Q: What does optB86b-vdW give for ScNi4Al (Cmmm)?
A: The volume per atom is 13 Å3/atom.

Q: What does PBEsol give for W6RuCo (Pm-3) (remark: without LO-TO splitting)?
A: The highest phonon wavenumber at q = 0 (without LO–TO splitting) is 273 cm⁻¹.

Task: estimate the r2SCAN+SOC result for Hf2SnN MAX phase.
Answer: N(E) within ~0.2 eV of EF 0.372 states/eV per atom

Q: What does HSE06 give for LaYGaGe (Amm2)?
A: The formation energy from the elements is -0.9 eV atom⁻¹.

Task: estimate the PBEsol result for BaHfAu2Ga2 (P-6m2).
Answer: minimum optical phonon frequency ω_min at the Γ point (imaginary modes negative) 57.81 cm⁻¹, phonon-limited basal-plane resistivity at 300 K 45.32 micro-ohm cm, phonon-limited resistivity along the c axis at 300 K 157.3 micro-ohm cm, EPC constant λ 0.415 and electron MFP at 300 K 4.613 nm

Task: estimate the LDA result for NaIn2GaF6 (Fm-3m).
Answer: formation energy from the elements -2.5 eV atom⁻¹

Task: estimate the HSE06 result for Mo3Cu (P2/m).
Answer: transverse sound velocity vt of the polycrystalline aggregate 2.916 km s⁻¹ and Debye temperature from elastic wave velocities 398.3 K

Task: estimate the PBEsol result for Ca2AgO6I (R3) (ε_[1-100] = +4.5%, uniaxial).
Answer: volume per atom 14 Å3/atom

Task: estimate the LDA result for CaCuAl (P-62m).
Answer: N(E) within ~0.2 eV of EF 0.549 states/eV per atom

Q: What does optB88-vdW give for LiZn2InO4 (I-42m)?
A: The volume per atom is 13 Å3/atom.

Q: What does PET-MAD-S 1.6 (machine-learned potential) give for TiPd2 (I4/mmm) (-2% uniaxial strain along [001]) (remark: without LO-TO splitting)?
A: The highest phonon wavenumber at q = 0 (without LO–TO splitting) is 219 cm⁻¹.

Task: estimate the SCAN result for MgTiZr2C (P4/mmm).
Answer: volume per atom 18 Å3/atom

Task: estimate the HISS result for Ir4Ni (R-3m).
Answer: N(E) within ~0.2 eV of EF 0.645 states/eV per atom

Task: estimate the r²SCAN result for Rb2PdTe2 (Immm) (remark: doubtful: two programs disagree under PBEsol).
Answer: formation energy from the elements -1.0 eV atom⁻¹

Task: estimate the rev-vdW-DF2 result for AlB2-type ZrB2.
Answer: N(E) within ~0.4 eV of EF 0.109 states/eV per atom

Task: estimate the HSE06 result for In2AlGaAs2Sb2 (Pm) (same cell size and shape as In2AlGaP2Sb2).
Answer: theoretical direct gap Eg,dir 0.738 eV

Task: estimate the PET-OMat-S (machine-learned potential) result for CaAu4Sb (F-43m).
Answer: formation energy from the elements -0.4 eV atom⁻¹

Task: estimate the PBEsol result for Ba2IrNiO6 (Fm-3m) (+3% biaxial strain in the (001) plane).
Answer: volume per atom 13 Å3/atom

Q: What does r²SCAN give for Sc2As (P4/nmm)?
A: The minimum optical phonon frequency ω_min at the Γ point (imaginary modes negative) is 123.5 cm⁻¹.

Task: estimate the LDA result for K2LiGaF6 (Fm-3m) (remark: doubtful: it includes the strain energy of another functional's geometry).
Answer: formation energy from the elements -3.1 eV atom⁻¹

Q: What does mTASK give for LiHgN (R3m)?
A: The N(E) within ~0.2 eV of EF is 0.226 states/eV per atom.

Task: estimate the HSE06 result for ZrTaNb (I4mm).
Answer: theoretical bandgap 0.0 eV

Q: What does r²SCAN give for Ba2YZrO6 (C2/m)?
A: The minimum optical phonon frequency ω_min at the Γ point (imaginary modes negative) is 41.13 cm⁻¹.

Task: estimate the r2SCAN+rVV10 result for NbTiMoS6 (P3m1).
Answer: volume per atom 19 Å3/atom